DFT results

Calculations on HF/trifluoroacetic acid at 240 °C and 10000 Pa with B3LYP-D3(BJ) (remark: the pressure is the additive's, beside 1,000 Pa of HF) yield an E_TS with helper on nitride of -0.45 eV.